AgCl in P63mc; LDA; energy relative to the rocksalt structure: 40.90 meV/atom
ZnO in F-43m; SCAN (remark: doubtful: it includes the strain energy of another functional's geometry); energy relative to the rocksalt structure: -114.2 meV/atom
galena (lead(II) sulfide) in Fm-3m, orthorhombic Pmmn starting cell; PET-OMat-S (machine-learned potential); energy relative to the rocksalt structure: 0.31 meV/atom
LiI in Pm-3m; SCAN; energy relative to the rocksalt structure: 303.2 meV/atom